At the HSE06 level, an ultrathin sheet of ordered W₀.₅Mo₀.₅Se₂ shows an ionization energy of 5.62 eV.
According to PBE, an ultrathin sheet of platinum disulfide has an ionization energy of 6.35 eV.
According to PBE, an ultrathin sheet of molybdenum ditelluride has an ionization energy of 4.80 eV.
At the LDA level, an ultrathin sheet of Bi₂AsSb₃Se₄Te₅ (uniaxially strained by +2.4% along a shortest lattice vector, transverse dimensions unchanged) (remark: doubtful) shows an ionization energy of 5.26 eV.
According to PBE, an ultrathin sheet of ordered Ge₀.₅Sn₀.₅SSe has an ionization energy of 5.93 eV.
According to LAK, a sheet of HgZnBr4 has an ionization energy of 7.15 eV.
At the PBE0@PBE level, an ultrathin sheet of GeSb₂S₄ (under an in-plane biaxial strain of -0.5%) (remark: doubtful) shows an ionization energy of 5.60 eV.
At the PBEsol level, an ultrathin sheet of ordered In₀.₅Ga₀.₅S (remark: doubtful) shows an ionization energy of 6.18 eV.